{"compound": "6H-Ba4Ta2O9", "space_group": "P63/m", "method": "SevenNet-l3i5 (machine-learned potential)", "formation energy [eV/atom]": -2.96}
{"compound": "monoclinic KNiS2", "space_group": "C2/c", "method": "AM05", "atomic volume [A^3/atom]": 22.2}